Q: What does r2SCAN-L give for Pt2MnZr [Pmmm, #47] ((001) in-plane biaxial strain of +1%) (remark: not the ground state)?
A: The DOS within ~0.4 eV of E_F is 0.766 states/eV per atom and the largest local magnetic moment (spin contribution) is 2.975 μB.

Task: estimate the r2SCAN result for Cr10WRe [P-1, #2] ((001) in-plane biaxial strain of +1%).
Answer: DOS within ~0.4 eV of E_F 0.768 states/eV per atom, energy relative to the unstrained structure 3.909 meV atom⁻¹ and half-trace of the in-plane stress tensor (compression negative) 5.069 GPa

Task: estimate the PBEsol result for Sn6Cu5Au [C2/m, #12].
Answer: DOS within ~0.4 eV of E_F 0.357 states/eV per atom

Task: estimate the EV93 result for PdPt2Fe8Mn [Amm2, #38] (strained +2.25% in shear between [001] and [010]) (remark: not the ground state; doubtful: the cells may differ in a second way, such as a distortion that only some of them made, so their differences needn't come from the stated change).
Answer: DOS within ~0.4 eV of E_F 0.823 states/eV per atom

Q: What does HLE17 give for TlOsI6 [R-3m, #166]?
A: The DOS within ~0.4 eV of E_F is 0.600 states/eV per atom and the largest local magnetic moment (spin contribution) is 1.012 μB.

Task: estimate the PBEsol result for Co2Ni3Pt5Cu6 [P1] (P1 order with 59% unlike pairs).
Answer: DOS within ~0.4 eV of E_F 1.016 states/eV per atom, spin polarisation of the electronic states near the Fermi level -37.90 % and largest local magnetic moment (spin contribution) 1.747 μB

Task: estimate the r2SCAN+D3(BJ) result for NbTaSSe3 [P-3m1, #164] (8 GPa).
Answer: DOS within ~0.4 eV of E_F 0.649 states/eV per atom, G_VRH 33.22 GPa, Young's modulus E in the Hill approximation 89.73 GPa, C11 213.8 GPa, C12 81.86 GPa and C13 43.78 GPa

Q: What does PBEsol give for W5Si3 [I4/mcm] (at 3 GPa)?
A: The DOS within ~0.4 eV of E_F is 0.557 states/eV per atom.